{"formula": "orthorhombic CsKGaCl5", "sg": "Imm2, no. 44", "xc": "r2SCAN+D3(BJ)-ATM", "remark": "doubtful: the cell and its end members may not have kept one structure", "enthalpy of mixing ΔH_mix from the I4mm end members Cs2GaCl5 and K2GaCl5 [meV/atom]": 9.694}